| Formula | Space group | Case | Theory | Remark | Result |
|---|---|---|---|---|---|
| wurtzite aluminium nitride | P6₃mc, hexagonal | manganese dopant on an aluminum site (Mn_Al), charge -1, spin 5/2, about C3v symmetry, nucleus: N with 3 Al at 1.84 to 1.85 Å and 1 Mn at 2.08 Å, 2.08 Å from the atom with the most spin | DD-PBE0 on HSE06 geometries | - | isotropic ¹⁴N hyperfine coupling a 1.09 MHz; axial ¹⁴N hyperfine coupling b (A∥ = a + 2b) 0.24 MHz; quadrupole coupling eQVzz/h of ¹⁴N -0.07 MHz; net spin on the atom (in its Voronoi cell) 0.070 electrons |
| antiparallel bilayer of CdI2-type CaBr2 with its upper layer shifted 1/6 of the cell's long diagonal from AbC CbA stacking | - | sites lettered from the bottom, anions in capitals, AbC AcB is at 1/3 | r2SCAN+rVV10 | not checked against measurements | energy relative to AbC AcB stacking 42.52 meV per unit cell; interlayer spacing between the facing atomic planes 3.619 Å; electrostatic potential step (vacuum above minus below) -5.2 mV |